transition-state theory on PBE0-D3(BJ) run on gas-phase reaction BaEt2 → BaHEt + C2H4 (remark: not checked against measurements; the saddle lies below the separated products) finished: log10 of the high-pressure-limit unimolecular rate constant k∞ in s⁻¹ at 200 °C = 3.9, log10 of the high-pressure-limit unimolecular rate constant k∞ in s⁻¹ at 300 °C = 5.6, log10 of the high-pressure-limit unimolecular rate constant k∞ in s⁻¹ at 400 °C = 6.8
r2SCAN run on a-InGaZnO4 (low density, 5.53 g/cc), O atom (bonded to 2 Ga and 1 Zn; 3.72 Å from the defect) at an O vacancy (charge +2; the missing O was bonded to 1 In, 1 Ga and 1 Zn; nearest metals Ga at 2.0 Å, Zn at 2.1 Å, In at 2.3 Å, Ga at 2.6 Å and Ga at 3.3 Å) (remark: not checked against measurements; a learned potential made the glass; includes a lasting rearrangement of the glass; without the cell's charged background, about 0.2 eV higher per unit of positive charge; with the core hole its sign may differ) finished: initial-state O 1s core-level binding energy shift relative to the O average in the defect-free film = -0.24 eV, initial-state contribution to the O 1s binding energy shift, referenced to the same atom with no defect present = 0.12 eV
r2SCAN+rVV10 run on HNMe2 adsorbed on hydroxylated monoclinic HfO2(-111), with 2.3 terminal OH and 2.3 bridging OH per nm², coverage 0.76 per nm², intact finished: surface deformation energy = 0.27 eV, E_def(adsorbate) = 0.05 eV, interaction energy between the deformed adsorbate and the deformed surface = -1.85 eV, nonlocal dispersion contribution to the adsorption energy = -0.33 eV
PBE0-D3(BJ)//ωB97X-D3(BJ) run on the gas-phase dissociative electron attachment e⁻ + BMe(OiPr) → BMe + OiPr⁻ (remark: not checked against measurements) finished: E_th (thermochemical, 0 K) = 3.27 eV
transition-state theory on rev-vdW-DF2//r2SCAN+rVV10 run on clean Pt(111) surface, reaction MoO2Cl2 → MoO2Cl* + Cl* at a full inhibitor layer of ethanol (bound by EtOH → C2H5O* + ½ H2; 4.2 per nm²), less one molecule per cell,, 1.67 nm² cell, gas at 10 Pa (remark: not checked against measurements; a lower path may exist; from a constrained structure, not a true saddle; the product can fall back, so it assumes a further step that takes 1 s; the top may be a constrained point on the way into the layer; with estimated vibrations) finished: log10 of the net turnover frequency in s⁻¹ at 250 °C, neglecting competing reactions = -6.1, log10 of the net turnover frequency in s⁻¹ at 400 °C, neglecting competing reactions = -7.7, log10 of the net turnover frequency in s⁻¹ at 550 °C, neglecting competing reactions = -8.6
r2SCAN+rVV10 run on bare Mo(110), reaction MoOCl4 → MoOCl3* + Cl* at a full inhibitor layer of acetic acid (bound by AcOH → C2H3O* + O* + ½ H2; 3.9 per nm²), less one molecule per cell,, 1.54 nm² cell (remark: not checked against measurements; from a constrained structure, not a true saddle) finished: TS energy relative to separated reactants = -3.80 eV, energy barrier with respect to the adsorbed state = 0.06 eV
r2SCAN+rVV10 run on Ca/Zr co-substituted wurtzite AlN with cation-site fractions of 12.5% Ca and 12.5% Zr, stress-free, one quasi-random Al36Ca6Zr6N48 cell, uniform polarization reversal through the layered hexagonal structure (remark: this method missed its lab check; real films switch at far lower fields) finished: forward intrinsic coercive field (maximum-slope estimate from the switching path) = 21.3 MV/cm, homogeneous-switching coercive field from the path's steepest slope, backward = 19.6 MV/cm
RPBE//rev-vdW-DF2 run on O2 on the (0001) surface of ruthenium precovered with 2.9 C2H5 species per nm², 1.02 nm² cell (remark: the same calculation in rev-vdW-DF2 missed its lab check on clean surfaces; an adsorbed state may be short-lived; it may split as it lands; the search may have missed a lower arrangement of the layer) finished: adsorption energy (negative values indicate binding) = -1.35 eV
optB88-vdW//rev-vdW-DF2 run on ligand dissociation step Al(N(CH3)2)F_ads → AlF_ads + N(CH3)2_ads on the Al-terminated RuAl(100) slab (remark: this method puts whole depositions too far uphill) finished: reaction energy with each species adsorbed separately = 0.74 eV
ωB97X-D3(BJ) run on gaseous GaMe3(NH3)⁻, doublet, in loosely held pieces, anion of: amminetrimethylgallium (remark: the ion is at best metastable) finished: minimum Ga-C distance = 2.041 Å, distance between Ga and N = 4.355 Å
harmonic transition-state theory on optB88-vdW//rev-vdW-DF2 run on dissociation of adsorbed C2H2 into CHC* and H* on Si-terminated TaSi2(10-12) (remark: the same calculation in rev-vdW-DF2 missed its lab check on barriers) finished: log10 of the forward rate constant in s⁻¹ at 200 °C = 4.0, log10 of the forward rate constant in s⁻¹ at 300 °C = 5.6, log10 of the forward rate constant in s⁻¹ at 400 °C = 6.8, base-10 logarithm of the per-site reverse rate constant in s⁻¹ at 300 °C and unit coverages = 4.2, log10 of the reactive sticking probability at 300 °C = 0.0
rev-vdW-DF2//r2SCAN+rVV10 run on elemental Cu in bulk form [Fm-3m], etch reaction Cu(s) + CH3COOH(g) → Cu(CH3COO)(g) + 0.5 H2(g) (remark: only r2SCAN+rVV10 has a lab check's verdict) finished: overall energy of reaction per atom etched = 2.81 eV
r2SCAN + Kubo-Greenwood on PBEsol geometries run on RuSi [Pm-3m], random vacancies on the Si sublattice, 11.8 per 100 lattice sites, or 24% of the Si sites, atoms at rest, averaged over directions (remark: not checked against measurements) finished: residual electrical resistivity = 67.4 uOhm cm, residual resistivity per unit defect concentration = 5.7 μΩ cm per % of sites
r2SCAN-D4//ωB97X-D3(BJ) run on gas-phase dissociative electron attachment e⁻ + SiF2(NMe2) → SiF2⁻ + NMe2 (remark: not checked against measurements) finished: E_th (thermochemical, 0 K) = 1.67 eV
r2SCAN on HSE06 geometries run on α-quartz SiO2 [P3221], F_O–As_Si pair, charge -1, spin 1/2, about C1 symmetry, nucleus: As with 3 O at 1.83 to 2.04 Å, part of the defect and with the most spin (remark: this charge is never the stable one; the isotropic part lacks core polarization; in a test radical the isotropic part was over 25% off the all-electron value) finished: A_iso(⁷⁵As) = 278 MHz, axial hyperfine interaction parameter b for ⁷⁵As (where A∥ = a + 2b) = 290 MHz
r2SCAN+rVV10 run on w-Al0.67Sc0.33N(0001) capacitor (Al(111) electrodes, shorted, V = 0), 8 cation planes thick, ordered alloy with zigzag chains of the rarer cation, fcc Al strained to fit the film, abrupt single-domain model, with 1 N removed and 1 O added for each outermost cation at its top interface (remark: not checked against measurements; an electrode reconstructed) finished: up-polarity energy with respect to down polarity = 0.39 J/m²